YLu5Ru4Ni2 in I4/mmm, at 3 GPa
functional: DFT-HSE06
calculated band gap Eg: 0.00 eV

tricesium hexafluoroscandate (Cs3ScF6) in #225
functional: B1WC
calculated band gap Eg: 8.10 eV

Fe1 Pt1 Ta1 Ti1 in #216
functional: MACE-MPA-0 (machine-learned potential)
V/N: 15.4 Å³ per atom

Mg1 Te7 Zn6 in #160, (11-20)-plane biaxial strain: +0.75%
functional: PET-OMat-S (machine-learned potential)
V/N: 30.5 Å³ per atom

strontium manganese trioxide (SrMnO3) in #167
functional: MS-B86bl
remark: not the ground state
net spin moment: 0.60 μB/atom

Nb4 Si3 in #139
functional: DFT-PBEsol
V/N: 15.7 Å³ per atom

Au2 Cr1 in #139
functional: DFT-PBEsol
a: 3.394 Å
c-axis lattice parameter: 8.437 Å
mass density: 15.24 g/cm^3
average nearest-neighbor distance ⟨dNN⟩: 2.765 Å
distance from gold to the closest atom in its first coordination shell: 2.762 Å
longest Au bond length in the first coordination shell: 2.837 Å

Ag5 Al4 in #71, (010)-plane biaxial strain: -2.4%
functional: DFT-r2SCAN
V/N: 16.3 Å³ per atom